Simulation summary

| formula | case | theory | remark | EB(Al 2p3/2) (adsorbate-free surface E_vac = 0, calibrated to one experimental line) [eV] |
|---|---|---|---|---|
| bare α-Al2O3(0001) | surface Al atom (bonded to 3 O, and to F of the adsorbate; 0.2 Å above the adsorbate-free surface's top heavy atom) beside intact adsorbed CF3COOH, coverage 0.73 per nm² | r2SCAN ΔSCF on r2SCAN+rVV10 geometries | its lab check passed, but had no case like this; its calibration, in a metal, may not carry over; at best metastable, as a reacted form is lower; a bond of the surface opens | 78.97 |